Computed values

Compound  Symmetry  System  Method  Remark  Surface energy σ [J/m^2]  expt.
(110) Cr2CoGe surface  No. 216  slab thickness = 8.1 Å  MACE-MPA-0 (machine-learned potential)  -  1.83  -
(10-11) NiCu8Ga6 surface  No. 148  slab thickness = 11.0 Å  PET-OMat-S (machine-learned potential)  -  1.05  -
(101) RuCuAl4 surface  No. 125  slab thickness = 11.7 Å  DFT-r2SCAN  doubtful: it includes the strain energy of another functional's geometry  1.43  -
(11-20) LaPtPdIn surface  No. 187  slab thickness = 9.2 Å  DFT-r2SCAN  -  1.11  -
(110) MnFeAl2 surface  No. 225  slab thickness = 4.1 Å  WC  doubtful: it includes the strain energy of another functional's geometry  1.88  -
Zr2AuAg  P4/mmm  (110) surface, 8.6 Å film  r2SCAN+SOC  doubtful: it includes the strain energy of another functional's geometry  1.44  -
(11-20) rock salt SnTe surface  No. 225  slab thickness = 8.9 Å  DFT-PBEsol  -  0.32  -
(0001) BaSn3 surface  No. 194  slab thickness = 10.8 Å  PET-OMAD-S (machine-learned potential)  -  0.36  -
(001) NiAu2 surface  No. 12  slab thickness = 13.4 Å  DFT-r2SCAN  doubtful: it includes the strain energy of another functional's geometry  1.04  -
(11-20) Sr2AuN surface  No. 160  slab thickness = 7.6 Å  DFT-PBEsol  -  0.62  -
(001) pyrite-type PdN2 surface  -  slab thickness = 9.7 Å  mBEEF  doubtful: it includes the strain energy of another functional's geometry  -1.43  -
(001) Au6Cu5In surface  No. 10  slab thickness = 19.9 Å  PET-OMat-S (machine-learned potential)  -  1.04  -
(110) AuAgIn surface  No. 107  slab thickness = 9.0 Å  DFT (LDA)  doubtful: it includes the strain energy of another functional's geometry  1.01  -
(100) Fe2MnGeN surface  No. 140  slab thickness = 5.1 Å  DFT-HSE06  not the ground state; doubtful: it includes the strain energy of another functional's geometry  0.86  -
(110) anatase-type ZrO2 surface  No. 141  slab thickness = 7.1 Å  rigid-ion Morse (force field)  -  2.67  ZrO2 (monoclinic, P21/c): mean surface energy 2.9 J/m² (surface enthalpy, hydrated surface, averaged over facets, calorimetry on nanoparticles)
(110) BaMgGe surface  No. 198  slab thickness = 10.2 Å  DFT-PBEsol  -  0.61  -
(001) WPd12 surface  No. 204  slab thickness = 11.0 Å  DFT-r2SCAN  -  1.83  -
Ta2NbRu  Fm-3m  (110) surface, 11.3 Å film  DFT-HSE06  doubtful: it includes the strain energy of another functional's geometry  2.76  -
(110) NiFe2Se4 surface  No. 12  slab thickness = 9.9 Å  DFT-r2SCAN  doubtful  0.29  -
(110) Hf4ZrC5 surface  No. 87  slab thickness = 10.3 Å  DFT-HSE06  doubtful: it includes the strain energy of another functional's geometry  2.84  -
Cs2BaCd2Se4  C2/m  (010) surface, 6.7 Å film  DFT-r2SCAN  -  0.50  -
(110) TiPdNiGa surface  No. 216  slab thickness = 8.5 Å  DFT-r2SCAN  -  1.62  -
(010) Sc5As4Se surface  No. 71  slab thickness = 5.4 Å  MACE-MPA-0 (machine-learned potential)  -  0.67  -
(100) BaGaAlTe4 surface  No. 125  slab thickness = 12.6 Å  BEEF-vdW  -  0.25  -